Calculated properties

## Ag3 Co4 Pd1 (No. 166)
WC results
remark: doubtful: it includes the strain energy of another functional's geometry
formation energy from the elements: 0.41 eV per atom

## C1 Ge4 Si3 Sn2 (No. 44), substitutional Al impurity at the Si site (site 3 of 3), 1 in every 9 substituted
MACE-MPA-0 (machine-learned potential) results
substitution energy: 0.04 eV

## LiHg3 (P63/mmc), Cu substituting for Li, under +1.2% of biaxial strain in the (0001) plane, 1 in 6
r2SCAN meta-GGA results
mean density of states in a window of roughly ±0.4 eV centred on E_F: 0.261 states/eV per atom

## GeSi4C4Sn (Cm)
GFN1-xTB (tight binding) results
mean density of states in a window of roughly ±0.4 eV centred on E_F: 0.092 states/eV per atom

## Ge1 Ni3 Pd1 Si1(010) surface (No. 11), 7.5 Å thick
MACE-MPA-0 (machine-learned potential) results
γ_surf: 1.71 J m-2

## MgHfO3 (C2/m)
DFT (PBEsol) results
ρ: 6.746 g/cm^3
mean nearest-neighbour distance: 1.961 Å
unit cell dimension a: 12.91 Å
b-axis length: 3.214 Å
c-axis lattice parameter: 6.167 Å
β angle of the conventional unit cell: 105.3 deg

## LaYGeI2 (R3m)
PBE+D3(BJ) results
unit cell dimension a: 4.308 Å
c-axis lattice parameter: 31.73 Å
ρ: 5.413 g/cm^3
mean nearest-neighbour distance: 3.056 Å
average spacing between adjacent layers: 10.58 Å

## HfZrS4 (P-3m1), As substituting for S (next to 3 Hf), under +1.5% of biaxial strain in the (0001) plane, 1 in 16
HSE06 hybrid DFT results
theoretical width of the largest electronic gap close to E_F: 0.621 eV
theoretical energy of the lowest unoccupied state relative to the highest occupied state: 0.000 eV